Within r²SCAN on r²SCAN+rVV10 geometries, a slab model of the orthorhombic Pca21 HfO₂ (001) surface (free-standing, 8 cation layers) (P ∥ c, 2 H₂O(ads) per face and 1 H⁺ transferred (+ face → − face) per 26 Å² cell) (remark: not checked against measurements) is found to have a surface energy (mean of both faces, relative to the crystal and free H2O at 0 K) of -0.2 J/m², an E_rel w.r.t. monoclinic P21/c bulk and H₂O(g) at 0 K of 16.4 meV per cation and an energy of the uncleaved crystal above the bulk monoclinic phase (space group P21/c) of 61.7 meV per cation. Within one-shot HSE06 on r²SCAN+rVV10 orbitals and geometries, an isolated slab with 5 metal-atom layers built from bulk P21/c ZrO₂ in the (-111) orientation (1 NH₃ adsorbed on each surface per 44 Å² cell) (remark: not checked against measurements) is found to have a surface energy (mean of both faces, relative to the crystal and free NH3 at 0 K) of 0.7 J/m², an E_rel w.r.t. monoclinic P21/c bulk and NH₃(g) at 0 K of 193.5 meV per cation and a ΔE_ads per NH₃ vs. the bare slab (exothermic if negative) of -0.956 eV.